First-principles data

r2SCAN+rVV10 predicts that the etch step (*Si)SiH2F → *SiF + SiH2(g) (SiH2 leaving) on Si(111) with one H on each top Si atom (1.15 nm² slab cell) (remark: a structure isn't fully relaxed) has a ΔZPE for the step to the separated products of -0.17 eV.
r2SCAN+rVV10 gives the etch step (*Ge)(*GeF)(*Si)SiF → the surface without it + SiF2(g) (SiF2 leaving, with its neighbour's F) on Si0.5Ge0.5(100)-(2×1), with one F on each dimer atom (at a site where one Si atom starts bonded to F at 1.59, Si at 2.36, Ge at 2.39, Ge at 2.47 Å, 1.22 nm² cell) (remark: for the first to leave a perfect terrace; one random arrangement of the alloy; other bonds change too) a ΔZPE for the step to the separated products of -0.09 eV.